beta-Ga$_2$O$_3$ (C2/m) containing 1.6×10²¹ vanadium atoms per cubic centimeter in place of 4.17% of its gallium atoms, neutral dopants periodically arranged on C$_s$ sites with 6-fold oxygen coordination, undoped lattice constants from r2SCAN, SOC omitted
functional: TASK on r2SCAN geometries
remark: not checked against measurements
V d-band center (majority spin, in the conduction band) relative to the valence band maximum: 5.70 eV
E$_d$,min − E$_V$ for the majority-spin V d level in the conduction band: 5.42 eV
E$_{top}$(majority-spin V d, CB) − E$_{VBM}$: 5.85 eV
occupation of the majority-spin V d level in the conduction band: 0.0 %
V contribution to the V d level in the conduction band, majority-spin channel: 70 %